Calculated properties

triclinic C13H19ClO3 (space group P-1) by r2SCAN+rVV10 => theoretical band gap 3.99 eV
Rb2Cu3HgF12 (space group C2/m) by HSE => theoretical band gap 0.00 eV
tetragonal chromium antimonate (space group I41md) by HSE => theoretical band gap 2.75 eV
monoclinic Ca3SiN3F (space group C2/c) by HSE => theoretical band gap 3.64 eV
monoclinic sodium iron technetium oxide NaFeTc2O8 (space group C2/m) by HSE => theoretical band gap 0.00 eV
trigonal sodium chromium tin fluoride NaCrSnF6 (space group P-31c) by r2SCAN+U => theoretical band gap 3.17 eV
RbBeTiTe3 (space group P21/m) by r2SCAN+rVV10 => theoretical band gap 0.00 eV
Na2Cu2Si4O11 (space group P-1) by r2SCAN+U => theoretical band gap 2.76 eV
rhombohedral cesium rubidium potassium bromide Cs4RbK3Br8 (space group R-3m) by HSE => theoretical band gap 5.53 eV
Pd3Ga2Al8 (space group Cmmm) by r²SCAN => theoretical band gap 0.00 eV
monoclinic potassium thallium indium bromide K3TlIn2Br6 (space group C2/m) by HSE => theoretical band gap 3.51 eV
triclinic C28H22Cl4N2Pt (space group P-1) by HSE => theoretical band gap 2.59 eV
hexagonal NpSeF (space group P-6m2) by HSE => theoretical band gap 1.42 eV
cubic thallium protactinium neptunium oxide Tl4Pa3NpO12 (space group Im-3m) by HSE => theoretical band gap 3.17 eV
orthorhombic rubidium plutonium sulfide RbPu2S6 (space group Immm) by r2SCAN+rVV10 => theoretical band gap 0.00 eV
triclinic radium neptunium americium oxide Ra2NpAmO6 (space group P-1) by r2SCAN+U => theoretical band gap 0.58 eV
Hf2InSb3 (space group P-4m2) by HSE => theoretical band gap 0.00 eV
triclinic RbSb2S4 (space group P-1) by HSE => theoretical band gap 1.88 eV
triclinic sodium hafnium oxide Na4HfO4 (space group P-1) by HSE => theoretical band gap 4.42 eV
orthorhombic barium iron molybdenum oxide (space group Immm) by HSE => theoretical band gap 1.11 eV
monoclinic rubidium cerium tin telluride Rb2CeSnTe4 (space group P2/m) by HSE => theoretical band gap 0.00 eV
triclinic C18H12O14Yb2 (space group P-1) by HSE => theoretical band gap 4.12 eV
ZrCoP (space group P21/m) by HSE => theoretical band gap 0.00 eV
monoclinic K2Pd(CO3)2 (space group C2/m) by HSE => theoretical band gap 2.74 eV
rhombohedral lanthanum gallium fluoride LaGaF (space group R-3m) by HSE => theoretical band gap 0.51 eV
orthorhombic cesium potassium chloride CsK4Cl5 (space group Immm) by HSE => theoretical band gap 6.30 eV
Hf3Cu4Ge4 (space group Immm) by r²SCAN => theoretical band gap 0.00 eV
Na3Li2AgCl6 (space group C2/m) by HSE => theoretical band gap 4.97 eV
CaC2-type barium dioxide by GW (G₀W₀@r2SCAN) => theoretical band gap 4.71 eV
tetragonal intermetallic TaMo (space group P4/nmm) by r²SCAN => theoretical band gap 0.00 eV
tetragonal intermetallic Mg4NiPd (space group P4/mmm) by r²SCAN => theoretical band gap 0.00 eV
orthorhombic copper iron selenide Cu3FeSe4 (space group Pmn21) by HSE => theoretical band gap 0.00 eV